| Compound | Case | Functional | Remark | Result |
|---|---|---|---|---|
| amorphous InGaO_x (In/Ga = 1/2) | Ga atom (bonded to 4 O; to 5 O without the defect; 2.61 Å from the defect) at interstitial H (charge -1; as a hydroxyl; nearest metals Ga at 2.4 Å, Ga at 2.5 Å, Ga at 2.6 Å, Ga at 2.6 Å and In at 2.8 Å) | HSE06 on r2SCAN geometries | such values missed their lab check; a learned potential made the glass; metals trap two of the electrons, and in HSE06 such forms are almost never as stable as charge +1; includes a lasting rearrangement of the glass | ⁷¹Ga C_Q -14.0 MHz |
| amorphous GaZnO_x (Ga/Zn = 5/1) | Ga atom (bonded to 6 O; to 5 O without the defect; 2.80 Å from the defect) at interstitial H (charge -1; as a hydroxyl; nearest metals Zn at 2.5 Å, Ga at 2.5 Å, Ga at 2.6 Å, Ga at 2.6 Å and Ga at 2.8 Å) | r2SCAN | such values missed their lab check; a learned potential made the glass; metals trap two of the electrons | ⁷¹Ga C_Q 11.8 MHz; asymmetry parameter η of the electric field gradient tensor 0.84 |
| amorphous GaZnO_x (Ga/Zn = 2/1) | Ga atom (bonded to 4 O; 2.51 Å from the defect) at an O vacancy holding two H (charge +2; as one H on metal and a hydroxyl; the missing O was bonded to 2 Ga and 1 Zn; nearest metals Ga at 1.7 Å, Zn at 2.0 Å, Ga at 2.5 Å, Zn at 2.9 Å and Ga at 3.1 Å) | LAK on r2SCAN geometries | such values missed their lab check; a learned potential made the glass; includes a lasting rearrangement of the glass | ⁷¹Ga C_Q 24.0 MHz |
| amorphous InGaO_x (In/Ga = 1/5) | Ga atom (bonded to 4 O; to 5 O without the defect; 2.85 Å from the defect) at interstitial H (charge +1; as a hydroxyl; nearest metals Ga at 2.3 Å, Ga at 2.5 Å, In at 2.8 Å, Ga at 2.8 Å and In at 3.3 Å) | HSE06 on r2SCAN geometries | such values missed their lab check; a learned potential made the glass; includes a lasting rearrangement of the glass | ⁷¹Ga C_Q 28.3 MHz |